Zr₃PtPdNiCd₃ in P6̄2m, on the lattice of Zr3PtPdNiAl3 / GGA-PBEsol / DOS near EF (about ±0.4 eV) 0.701 states/eV per atom